Computed values

When adsorbed Sb cluster of size n = 4 on Al(111) (unreacted adsorbed state) is calculated with RPBE (remark: the same calculation in r2SCAN+rVV10 missed its lab check), the total energy difference, heaped or upright configuration minus flat-lying configuration is 0.57 eV.